Calculations on a substitutional arsenic atom next to a substitutional carbon atom in Si (charge -1, C3v symmetry, local vibrational mode: the only one, 2-fold degenerate) with RPBE at r2SCAN's lattice yield a harmonic frequency calculated in the 64-atom host supercell with one k-point of 786 cm⁻¹.
With HSE06 at r2SCAN's lattice, we obtain for a silicon-on-hafnium substitution next to fluorine at an interstitial site in monoclinic HfO₂ (charge -1, C1 symmetry, local vibrational mode: the 3rd highest of 4) (remark: its lab check passed, but had no case like this) an ω_harm of 978 cm⁻¹.
Calculations on a gain peak (mostly the C-N stretch of N bonded to C and Mo) in the infrared difference spectrum (after less before, reacting groups only, field normal to the surface, 20 cm-1 line width) of the step O-H* + Mo(NtBu)2(NMe2)2 → O-Mo(NtBu)2(NMe2)* + HNMe2 on α-cristobalite SiO2(101) with 4.9 single silanols per nm² (1.6 nm² cell) with r2SCAN+rVV10 (remark: such values missed their lab check in r2SCAN+rVV10; the product may have lower forms) yield a harmonic vibrational wavenumber ν̃ of 1263 cm⁻¹.
Calculations on the band of the N-H stretch of weakly hydrogen-bonded NH bonded to two Si (one mode per cell) at the reacting site before the step N-H* + SiMe3Cl → N-SiMe2Cl* + CH4 on β-phase Si₃N₄ (0001) surface with areal densities of 6.0 NH₂/nm² and 6.0 NH/nm² (1.5 nm² cell) with rev-vdW-DF2 (remark: such values missed their lab check in r2SCAN+rVV10) yield a harmonic vibrational wavenumber ν̃ of 3261 cm⁻¹.